DFT results

r2SCAN run on ScNi4P2 (space group P42/mnm, tetragonal) finished: Sc 3d PDOS at E_F (states/eV/Sc atom) = 0.70, Ni 3d PDOS at E_F (states/eV/Ni atom) = 0.76, P 3p PDOS at E_F (states/eV/P atom) = 0.37
r2SCAN run on Lu (lutetium) (space group P63/mmc, hexagonal) finished: reflectance at 450 nm = 54 %, reflectance at 550 nm = 51 %, reflectance at 633 nm = 48 %, reflectance at 650 nm = 48 %
r2SCAN run on Mg2TiO4 (magnesium orthotitanate) (space group C2, monoclinic) finished: r2SCAN band gap without spin-orbit coupling = 3.81 eV
HSE06 run on RbTlRhF6 (space group P312, trigonal) finished: calculated VBM–CBM gap = 0.81 eV
r2SCAN shifted to the HSE06 gap run on Mg3MnH7 (space group P63/mmc, hexagonal) finished: refractive index in the long-wavelength limit = 2.05, electronic contribution to the dielectric constant = 4.22, n(589 nm) = 2.12, zero-frequency electronic birefringence Δn(0) = 0.026, birefringence at 589 nm = 0.033, Abbe's number = 23
r2SCAN run on Sr2NiZn4Ga3 (space group P-4m2, tetragonal) finished: ρ = 6.00 g/cm3
r2SCAN run on La2MgIn2 (space group P4/mbm, tetragonal) finished: ρλ figure of merit along the worst transport axis = 37.9 ×10⁻¹⁶ Ω m², transport spin polarisation = -14 %
r2SCAN run on Na3Sc3PuS8 (space group R-3m, rhombohedral) finished: effective density of states for holes at T = 300 K = 4.3e+19 per cm³, E(VB) − E(VB−1) in the spin channel of the valence-band maximum = 0.00 eV, depth of the opposite-spin valence-band top below the VBM = 0.55 eV
r2SCAN+rVV10 run on C15H18N2O4S (space group P-1, triclinic) finished: effective mass of electrons at an angle of 3° to the crystallographic a axis = 3.5 m₀, m_e* (18° from [001]) = 24 m₀, electron effective mass at 8° from the normal to the ac plane = 47 m₀
r2SCAN run on BaAu4In3 (space group P4/mmm) finished: ΔE_f = -0.43 eV per atom
r2SCAN run on SrMgSn (space group P63/mmc, hexagonal) finished: ΔE_f = -0.61 eV per atom
r2SCAN+rVV10 run on Ni5PtTe12 (space group C2/m) finished: Ni 3d PDOS at E_F (states/eV/Ni atom) = 0.48, Pt 5d PDOS at E_F (states/eV/Pt atom) = 0.16, Te 5s PDOS at E_F (states/eV/Te atom) = 0.019, Te 5p PDOS at E_F (states/eV/Te atom) = 0.43
r2SCAN+U+rVV10 shifted to the HSE06 gap run on Cs3TiCl6 (cesium hexachlorotitanate(III)) (space group C2/c, monoclinic) finished: direct absorption onset at α = 1 μm⁻¹ = 4.74 eV, calculated onset energy in excess of the band gap E_g = 1.93 eV, direct absorption onset at α = 10 μm⁻¹ = 4.91 eV, α at 589 nm (direct transitions only) = 0.00 per μm, ideal solar cell efficiency for a 0.5 μm thick absorber with direct absorption only = 0.4 %
r2SCAN run on PdAgZn6 (space group P-6m2) finished: shear modulus = 38.3 GPa, elastic modulus (E) = 103 GPa, lateral contraction ratio ν = 0.35, ρ = 8.80 g/cm3, bulk modulus B = 116 GPa, universal anisotropy index (5G_V/G_R + K_V/K_R − 6) = 0.15
r2SCAN+rVV10 run on Cs2Ag2NpTe4 (space group C2/m) finished: E(VB) − E(VB−1) in the spin channel of the valence-band maximum = 0.34 eV
r2SCAN run on FeIrZn (space group Imm2, orthorhombic) finished: ε_2^inter(3 eV) = 16, ε_2^inter(5 eV) = 7.6